{"compound": "ScCuAl", "space_group": "Cmcm", "method": "DFT (PBE)", "calculated density [g/cm^3]": 4.55, "energy relative to competing phases [meV/atom]": 32, "cohesive energy of the solid [eV/atom]": 4.13, "electronic density of states at the Fermi level N(EF) [per eV per atom]": 0.84}
{"compound": "Pb2TiO3(CO3)", "space_group": "R-3, no. 148", "method": "r2SCAN meta-GGA", "calculated density [g/cm^3]": 6.20, "energy relative to competing phases [meV/atom]": 72, "cohesive energy of the solid [eV/atom]": 5.44}
{"compound": "Co2O(PO4)", "space_group": "I41/amd, no. 141", "method": "r2SCAN meta-GGA", "calculated density [g/cm^3]": 4.43, "energy relative to competing phases [meV/atom]": 22, "cohesive energy of the solid [eV/atom]": 5.13, "electronic density of states at the Fermi level N(EF) [per eV per atom]": 0.15}
{"compound": "LaP", "space_group": "Cmcm", "method": "DFT (PBE)", "calculated density [g/cm^3]": 5.39, "energy relative to competing phases [meV/atom]": 189, "cohesive energy of the solid [eV/atom]": 5.26, "electronic density of states at the Fermi level N(EF) [per eV per atom]": 0.07, "measured": "LaP (Fm-3m): density = 5.22 g/cm³, cohesive energy = 1050 kJ/mol (heats of formation)"}